Computed values

A N interstitial in β-trisilicon tetranitride (P63/m, #176) (lowest formation energy configuration for each q) was studied in DD-r²SCAN (remark: not checked against measurements), where its lowest of the three principal elastic dipole components, charge -1, Fermi level pinned to the VBM (positive = lattice dilation) equals 0.3 eV, its second-largest principal value of the elastic dipole tensor Pij at q = -1 with the Fermi level at the valence band edge (positive sign for expansion) equals 13.4 eV and its P_max(q = -1, EF = E_VBM), largest eigenvalue of the elastic dipole tensor (positive = expansion) equals 23.4 eV.

Au replacing Sc in L12 scandium trialuminide (Pm-3m, #221) was studied in PBEsol (remark: not checked against measurements), where its lowest principal value of the force dipole tensor (positive when it dilates the crystal) equals 1.4 eV, its middle principal value of the elastic dipole tensor Pij (positive = expands the crystal) equals 1.4 eV and its maximum eigenvalue of the elastic dipole tensor Pij (positive = expansive) equals 2.9 eV.

Within PBEsol, interstitial Fe in bixbyite In2O3 (Ia-3) (in the lowest form on its migration path) (remark: the supercell may bias an open shell's anisotropy; not checked against measurements) is found to have a lowest of the three principal elastic dipole components, charge +3, Fermi level pinned to the VBM (positive = lattice dilation) of 8.9 eV, a second-largest principal value of the elastic dipole tensor Pij at q = +3 with the Fermi level at the valence band edge (positive sign for expansion) of 10.9 eV and a P_max(q = +3, EF = E_VBM), largest eigenvalue of the elastic dipole tensor (positive = expansion) of 16.8 eV.

A vacancy of O next to interstitial H in monoclinic ZrO2 (P21/c) (in its lowest form at each charge) was studied in HSE06 (remark: the supercell may bias an open shell's anisotropy; not checked against measurements), where its lowest of the three principal elastic dipole components, charge -2, Fermi level pinned to the VBM (positive = lattice dilation) equals -6.6 eV, its second-largest principal value of the elastic dipole tensor Pij at q = -2 with the Fermi level at the valence band edge (positive sign for expansion) equals 2.4 eV and its P_max(q = -2, EF = E_VBM), largest eigenvalue of the elastic dipole tensor (positive = expansion) equals 10.6 eV.

A vacancy of N in wurtzite GaN (P63mc) (in its lowest form at each charge) was studied in r²SCAN (remark: not checked against measurements), where its P_min (q = 0), lowest principal value of the elastic dipole tensor Pij (P > 0 for expansion) equals -6.2 eV, its intermediate eigenvalue of the elastic dipole tensor in charge state 0 (positive for lattice expansion) equals -3.8 eV and its largest eigenvalue of the defect force-dipole tensor at charge 0 (positive when the defect expands the lattice) equals 4.1 eV.

B replacing C in 4H-carborundum (lowest formation energy configuration for each q) was studied in HSE06 (remark: not checked against measurements), where its lowest of the three principal elastic dipole components, charge -1, Fermi level pinned to the VBM (positive = lattice dilation) equals 6.3 eV, its second-largest principal value of the elastic dipole tensor Pij at q = -1 with the Fermi level at the valence band edge (positive sign for expansion) equals 6.3 eV and its P_max(q = -1, EF = E_VBM), largest eigenvalue of the elastic dipole tensor (positive = expansion) equals 10.2 eV.

Within DD-r²SCAN, N replacing O in α-quartz germanium oxide (lowest formation energy configuration for each q) (remark: the supercell may bias an open shell's anisotropy; not checked against measurements) is found to have a P_min (q = 0), lowest principal value of the elastic dipole tensor Pij (P > 0 for expansion) of -0.6 eV, an intermediate eigenvalue of the elastic dipole tensor in charge state 0 (positive for lattice expansion) of 0.2 eV and a largest eigenvalue of the defect force-dipole tensor at charge 0 (positive when the defect expands the lattice) of 1.9 eV.

Within r²SCAN, a lattice vacancy complexed with H at an interstitial site in carbon (Fd-3m, #227) (lowest formation energy configuration for each q) is found to have a P_min (q = 0), lowest principal value of the elastic dipole tensor Pij (P > 0 for expansion) of 1.8 eV, an intermediate eigenvalue of the elastic dipole tensor in charge state 0 (positive for lattice expansion) of 7.6 eV and a largest eigenvalue of the defect force-dipole tensor at charge 0 (positive when the defect expands the lattice) of 11.3 eV.

Within DD-r²SCAN, C replacing N complexed with a N vacancy defect in aluminium nitride (lowest formation energy configuration for each q) (remark: not checked against measurements) is found to have a lowest of the three principal elastic dipole components, charge +2, Fermi level pinned to the VBM (positive = lattice dilation) of 11.2 eV, a second-largest principal value of the elastic dipole tensor Pij at q = +2 with the Fermi level at the valence band edge (positive sign for expansion) of 11.7 eV and a P_max(q = +2, EF = E_VBM), largest eigenvalue of the elastic dipole tensor (positive = expansion) of 23.2 eV.

Within HSE06, N replacing O in theta-aluminium oxide (lowest formation energy configuration for each q) (remark: the supercell may bias an open shell's anisotropy; not checked against measurements) is found to have a P_min (q = 0), lowest principal value of the elastic dipole tensor Pij (P > 0 for expansion) of 0.6 eV, an intermediate eigenvalue of the elastic dipole tensor in charge state 0 (positive for lattice expansion) of 4.0 eV and a largest eigenvalue of the defect force-dipole tensor at charge 0 (positive when the defect expands the lattice) of 4.6 eV.

Within PBEsol, Cr at an interstitial site in ordered Hf0.5Zr0.5O2 (Pc, #7) (atomically ordered alloy, minimum-energy site along the migration pathway) (remark: a rival form or path lies close; the supercell may bias an open shell's anisotropy; not checked against measurements) is found to have a P_min (q = 0), lowest principal value of the elastic dipole tensor Pij (P > 0 for expansion) of 12.4 eV, an intermediate eigenvalue of the elastic dipole tensor in charge state 0 (positive for lattice expansion) of 14.6 eV and a largest eigenvalue of the defect force-dipole tensor at charge 0 (positive when the defect expands the lattice) of 16.3 eV.

Within DD-r²SCAN, a Zr vacancy defect complexed with H at an interstitial site in zircon-type ZrSiO4 (lowest formation energy configuration for each q) (remark: not checked against measurements) is found to have a lowest of the three principal elastic dipole components, charge -1, Fermi level pinned to the VBM (positive = lattice dilation) of -2.9 eV, a second-largest principal value of the elastic dipole tensor Pij at q = -1 with the Fermi level at the valence band edge (positive sign for expansion) of 9.2 eV and a P_max(q = -1, EF = E_VBM), largest eigenvalue of the elastic dipole tensor (positive = expansion) of 13.9 eV.

N on O's site next to interstitial H in MgO (Fm-3m) (in its lowest form at each charge) was studied in r²SCAN (remark: the supercell may bias an open shell's anisotropy; not checked against measurements), where its lowest of the three principal elastic dipole components, charge +1, Fermi level pinned to the VBM (positive = lattice dilation) equals 4.4 eV, its second-largest principal value of the elastic dipole tensor Pij at q = +1 with the Fermi level at the valence band edge (positive sign for expansion) equals 5.2 eV and its P_max(q = +1, EF = E_VBM), largest eigenvalue of the elastic dipole tensor (positive = expansion) equals 10.5 eV.

Within r²SCAN, Cl at an interstitial site in germanium (lowest-energy structure on the migration pathway) (remark: a rival form or path lies close; this method missed its lab check) is found to have a lowest of the three principal elastic dipole components, charge +1, Fermi level pinned to the VBM (positive = lattice dilation) of 5.9 eV, a second-largest principal value of the elastic dipole tensor Pij at q = +1 with the Fermi level at the valence band edge (positive sign for expansion) of 7.0 eV and a P_max(q = +1, EF = E_VBM), largest eigenvalue of the elastic dipole tensor (positive = expansion) of 25.3 eV.

Within PBEsol, Br at an interstitial site in elemental silicon (lowest-energy structure on the migration pathway) (remark: a rival form or path lies close; the same calculation in r2SCAN missed its lab check) is found to have a lowest of the three principal elastic dipole components, charge +1, Fermi level pinned to the VBM (positive = lattice dilation) of 4.9 eV, a second-largest principal value of the elastic dipole tensor Pij at q = +1 with the Fermi level at the valence band edge (positive sign for expansion) of 7.0 eV and a P_max(q = +1, EF = E_VBM), largest eigenvalue of the elastic dipole tensor (positive = expansion) of 26.8 eV.

Within r²SCAN, a Ga-on-Zn antisite defect complexed with an O interstitial in indium gallium zinc oxide (P2/m, #10) (cations ordered, energetically most favourable configuration at each charge) (remark: not checked against measurements) is found to have a lowest of the three principal elastic dipole components, charge -1, Fermi level pinned to the VBM (positive = lattice dilation) of 2.5 eV, a second-largest principal value of the elastic dipole tensor Pij at q = -1 with the Fermi level at the valence band edge (positive sign for expansion) of 14.3 eV and a P_max(q = -1, EF = E_VBM), largest eigenvalue of the elastic dipole tensor (positive = expansion) of 17.2 eV.